When Sc6CuAu5 [Cmmm] is calculated with r2SCAN meta-GGA, the bulk resistivity times mean free path along the axis where the product is largest is 14.6 ×10⁻¹⁶ Ω m².